Computed values

When CH$_3$CH$_2$CH$_2$* → CH$_3$CHCH$_2$* + H* on Ru(0001) is calculated with r²SCAN+rVV10//rev-vdW-DF2 (remark: the same calculation in rev-vdW-DF2 missed its lab check), the activation barrier from the adsorbed reactant is 0.09 eV.
We ran RPBE//rev-vdW-DF2 on AlH(CH$_3$)Br* -> Al(CH$_3$)Br* + H* on γ-TiAl(110) with Al termination and found that its activation barrier from the adsorbed reactant is 0.12 eV and its energy of the transition state relative to the gas-phase reactant is -1.09 eV.